DFT results

Calculations on a Mo atom (in C5MoO5; bonded to 4 C and O, and to 2 Pt of the surface) of reacted Mo(CO)6 (split into C5MoO5 (on Pt) and CO (on Pt)) on bare Pt(111) surface (adsorbed at an areal density of 0.94/nm²) with RPBE ΔSCF on r2SCAN+rVV10 geometries (remark: not checked against measurements; other products may be lower; less sure for a transition metal in a compound) yield a core-level Mo 3d5/2 binding-energy shift (relative to Mo bonded to 6 C in gaseous hexacarbonylmolybdenum, after adding the adsorbate-free surface's work function) of -1.46 eV.